Within HSE06, BiNiPoO6 (space group P-31c) is found to have a calculated VBM–CBM gap of 0.2 eV. SrCa2Ag2Ge2 (space group R-3m) was studied in r2SCAN, where its Bader volume averaged over Sr sites equals 21.0 Å3, its Bader volume averaged over Ca sites equals 15.5 Å3, its Bader volume averaged over Ag sites equals 28.5 Å3 and its Bader volume averaged over Ge sites equals 34.4 Å3.